Within DFT-PBE, Mn2BiSbSe4I2 [Cm] is found to have a hole mass (harmonic mean over directions) of 0.987 m_e and a largest spin moment on one atom of 4.165 μB.

Within DFT-PBEsol, a two-dimensional (2D) nanosheet of BiScSTe2 [R3m] (1-layer slab) is found to have a hole mass (harmonic mean over directions) of 0.386 m_e.

HfSn2S6 [R-3] was studied in PBE+D3(BJ), where its hole mass (harmonic mean over directions) equals 0.547 m_e.

ε-MoO3 was studied in SCAN (remark: doubtful), where its hole mass (harmonic mean over directions) equals 1.709 m_e.

Within r2SCAN+rVV10, a two-dimensional (2D) nanosheet of Ta2Se5 [Pmmn] (2-layer) is found to have a hole mass (harmonic mean over directions) of 0.513 m_e.

Within r2SCAN+D3(BJ), a two-dimensional (2D) nanosheet of Mo4Se5S3 [Cm] (1-layer slab) is found to have a hole mass (harmonic mean over directions) of 0.584 m_e.

Within DFT (LDA), PbSeO3 [P2_1/m] (remark: doubtful) is found to have a hole mass (harmonic mean over directions) of 1.980 m_e.

Within PBE+D3(BJ), BeF2 [P6222] (remark: doubtful) is found to have a hole mass (harmonic mean over directions) of 5.008 m_e.

TaAsO5 [P4/nmm] was studied in DFT (LDA) (remark: doubtful), where its hole mass (harmonic mean over directions) equals 2.721 m_e.

Within DFT-r2SCAN, a two-dimensional (2D) nanosheet of Hf2TiS6 [C2/m] (2-layer) is found to have a hole mass (harmonic mean over directions) of 0.245 m_e.

Cd2Hg2MgZn3Se8 [Cm] was studied in DFT-PBE, where its hole mass (harmonic mean over directions) equals 0.131 m_e and its energy of mixing from CdHgZn2Se4 and CdHgMg2Se4 in the Pmm2 structure equals 1.460 meV/atom.

Within DFT-PBE, Cs4HfZrIBr11 [Cm] is found to have a hole mass (harmonic mean over directions) of 1.208 m_e.

Hf2SnS3Se3 [Cm] was studied in DFT-PBE (remark: doubtful: the gap is so narrow that the bands may be inverted), where its hole mass (harmonic mean over directions) equals 0.446 m_e.

MgCd2Zn3O6 [Cm] was studied in DFT-PBEsol, where its hole mass (harmonic mean over directions) equals 0.452 m_e, its shear modulus (Hill average) equals 29.66 GPa, its Young's modulus (Hill average) equals 82.35 GPa, its highest zone-centre vibration of the computed cell equals 558.4 cm⁻¹, its energy of mixing from MgZnO2 and CdZnO2 in the R3m structure equals -3.141 meV/atom and its Poisson's ratio (Hill average) equals 0.388.

Within DFT-PBEsol, Al4SbAs2P [P-42m] is found to have a hole mass (harmonic mean over directions) of 0.223 m_e, a shear modulus (Hill average) of 37.50 GPa, a Young's modulus (Hill average) of 95.38 GPa, a highest zone-centre vibration of the computed cell of 388.1 cm⁻¹ and an energy of mixing from Al4As3P and Al4Sb3P in the P-43m structure of 20.44 meV/atom.

tetragonal HfO2 was studied in DFT-PBE (remark: doubtful), where its hole mass (harmonic mean over directions) equals 1.279 m_e.

Zr2TiSi3O12 [P2] was studied in DFT-r2SCAN (remark: doubtful), where its hole mass (harmonic mean over directions) equals 2.268 m_e.

Within rev-vdW-DF2, a two-dimensional (2D) nanosheet of GeSn2S3Se3 [Cm] (1-layer slab) is found to have a hole mass (harmonic mean over directions) of 0.651 m_e.

Within DFT-PBEsol, BaSrZr2O6 [R3m] (remark: doubtful) is found to have a hole mass (harmonic mean over directions) of 1.288 m_e.

Sc2AlGaO6 [R3] was studied in DFT-PBE, where its hole mass (harmonic mean over directions) equals 1.820 m_e and its energy of mixing from ScAlO3 and ScGaO3 in the R-3 structure equals 1.483 meV/atom.

Within mBJ, MgSn4Se3Te2 [Cm] is found to have a hole mass (harmonic mean over directions) of 0.135 m_e.

Al3Ga3AsP5 [Cm] was studied in r2SCAN+D3(BJ), where its hole mass (harmonic mean over directions) equals 0.280 m_e.

Within PBE+D3(BJ), a two-dimensional (2D) nanosheet of Hf3S4Se2 [C2/m] (2-layer) is found to have a hole mass (harmonic mean over directions) of 0.218 m_e.

Within DFT (LDA), a sheet of In2SeS [R3m] (2 layers) is found to have a hole mass (harmonic mean over directions) of 3.295 m_e.